DFT results

At the ωB97M-V/SMD//B3LYP-D4 level, aqueous H2O2 with HF oxidizing the Ge-Ge bond of the germanium model cluster GeH2(OH)-GeH3 (3 extra explicit H2O, preassociated etchant at 1 mol/L, multistep oxidation) (remark: this method missed its lab check; no saddle was found, so a constrained structure stands in for it) shows an E_elec rel. to isolated reactants (TS1, Ge-O formation/H transfer) of 18.4 kJ mol⁻¹.